Computed values

Compound & Space group & System & Theory & Remark & Lowest frequency of resonant phonon scattering, identified from phase shifts, sharp or broad [THz] \\
\hline
zinc-blende GeSi & - & Rh on the Ge site, ordered model, neutral, 1 unpaired electron & HSE06 (partly with r²SCAN force constants) + T-matrix & not checked against measurements; leaves out scattering by the defect's spin or reorientation; rough, as its electronic state depends on the k-points; the real, disordered material conducts heat much less well & 1.2 \\
cubic BN & - & Al interstitial, charge +3 & r²SCAN + T-matrix & not checked against measurements; the defect's scattering is probably a little low; a charged defect's resonance can depend on the cell's size & 11 \\
C & Fd-3m & substitutional Pt, charge +2 & HSE06 (partly with r²SCAN force constants) + T-matrix & not checked against measurements; from a small supercell, whose images affect the defect strongly & 4.7 \\
monoclinic HfO$_2$ & - & Zr on the Hf site, neutral & r²SCAN + T-matrix & not checked against measurements; the host's anharmonic force constants fit less well than usual & 6.3 \\
diamond cubic Si & - & substitutional Gd, charge +1, Gd relaxed off the site & HSE06 (partly with r²SCAN force constants) + T-matrix & not checked against measurements; from a small supercell, whose images affect the defect strongly & 1.4 \\
α-Al2O3 & R-3c & Hf on Al's site, charge -1 & r²SCAN + T-matrix & not checked against measurements; the defect's scattering is probably a little low; a charged defect's resonance can depend on the cell's size & 3.5 \\
zinc-blende GaAs & F-43m & interstitial Ni, neutral & PBEsol (partly with r²SCAN force constants) + T-matrix & not checked against measurements; rough, as an atom is too loosely held to be harmonic & 1.5 \\
wurtzite AlN & P63mc & interstitial Mg, neutral & PBEsol (partly with r²SCAN force constants) + T-matrix & not checked against measurements & 4.1 \\
β-Si3N4 & P63/m & As on N's site, 6h N site, neutral, As relaxed off the site & r²SCAN + T-matrix & not checked against measurements; this method makes the pure crystal's conductivity far too high & 3.4 \\
beta-Ga$_2$O$_3$ & - & Sr on the Ga site, octahedral Ga site, charge -1 & r²SCAN + T-matrix & not checked against measurements; the defect's scattering is probably a little low; a charged defect's resonance can depend on the cell's size & 2.0 \\
diamond-cubic Ge & Fd-3m & substitutional Pt, neutral & r²SCAN + T-matrix & not checked against measurements; rough, as its electronic state depends on the k-points & 0.77 \\
cubic In$_2$O$_3$ & - & Er on the In site, C2-symmetric In site, charge +2 & PBEsol (partly with r²SCAN force constants) + T-matrix & not checked against measurements; the defect's scattering is probably a little low; a charged defect's resonance can depend on the cell's size & 3.8 \\
4H-SiC & - & Fe on the Si site, 4H polytype, hexagonal (h) Si site, charge +1, 1 unpaired electron & r²SCAN + T-matrix & not checked against measurements; the defect's scattering is probably a little low; a charged defect's resonance can depend on the cell's size; leaves out scattering by the defect's spin or reorientation & 6.5 \\
wurtzite BeO & P63mc & Sb on Be's site, charge +3 & r²SCAN + T-matrix & not checked against measurements; the defect's scattering is probably a little low; a charged defect's resonance can depend on the cell's size; its structure depends on the supercell's size & 4.1 \\
zinc-blende BP & - & F on the P site, charge +1, 1 unpaired electron, F relaxed off the site & PBEsol (partly with r²SCAN force constants) + T-matrix & not checked against measurements; leaves out scattering by the defect's spin or reorientation; from a small supercell, whose images affect the defect strongly & 4.2 \\
monoclinic ZrO2 & P21/c & In on Zr's site, charge -1 & HSE06 (partly with r²SCAN force constants) + T-matrix & not checked against measurements; the defect's scattering is probably a little low; a charged defect's resonance can depend on the cell's size; the host's anharmonic force constants fit less well than usual & 8.4 \\